Computed values

Task: estimate the r2SCAN+rVV10 result for a C atom (bonded to 2 O) of intact adsorbed CO2 on amorphous Al$_{2}$O$_{3}$ bearing 7.2 fluorine atoms per square nanometer (0.90 nm⁻² coverage) (remark: one small patch, and a learned potential made the glass; the surface is metastable, as it has a lower form).
Answer: minimum C–O bond length 1.14 Å, maximum bond distance r$_{max}$(C–O) 1.18 Å and vertical offset Δz from the highest non-H atom of the pre-adsorption surface 1.0 Å